Computed values

* TaNb3Co4Ge4 [No. 215]: DFT-PBEsol heat of formation -0.57 eV atom⁻¹
* Ca2LaBiO6 [R-3]: SevenNet-l3i5 (machine-learned potential) heat of formation -2.38 eV atom⁻¹
* BaSr3Co2Pd2N2 [Fmmm]: DFT-r2SCAN heat of formation -0.48 eV atom⁻¹
* HfSSe [No. 62]: DFT-HSE06 heat of formation -1.52 eV atom⁻¹
* SrLaAuSTe2 [No. 63]: BLYP (remark: doubtful: it includes the strain energy of another functional's geometry) heat of formation -1.39 eV atom⁻¹
* TiS [No. 187]: DFT-HSE06 (remark: doubtful: it includes the strain energy of another functional's geometry) heat of formation -1.64 eV atom⁻¹ [lab value: TiS (P63/mmc): formation enthalpy = -65 kcal/mol (298 K)]
* In3Al2GaSb6 [No. 157]: DFT-r2SCAN heat of formation -0.22 eV atom⁻¹
* Ag2HgGeTe4 [No. 121]: DFT-r2SCAN heat of formation -0.12 eV atom⁻¹